DFT results

reaction TiF4* + Si* → TiF3* + SiF* on Si-terminated C54-TiSi2(111)
functional: optB88-vdW//rev-vdW-DF2
remark: this method puts whole depositions too far uphill; the surface itself rearranges
reaction energy (each species adsorbed separately): -0.21 eV

the reaction Ru(MeCp)2* + H* → Ru(MeCp)* + MeCpH* on Ru(0001), MeCpH: 1-methylcyclopentadiene
functional: RPBE//rev-vdW-DF2
remark: this method puts whole depositions too far uphill
reaction energy (each species adsorbed separately): -1.04 eV

the reaction Mo(OH)* + H* → Mo* + H2O* on Mo/Si-terminated tetragonal MoSi2(110)
functional: r2SCAN+rVV10//rev-vdW-DF2
remark: this method puts whole depositions too far uphill
reaction energy (each species adsorbed separately): 1.01 eV

Rh(acac)2* → Rh(CH$_{3}$C(O)CHC(CH$_{2}$)O)(acac)* + H* on Rh(111), acac: acetylacetonate
functional: rev-vdW-DF2
remark: this method puts whole depositions too far uphill
reaction energy (each species adsorbed separately): -0.42 eV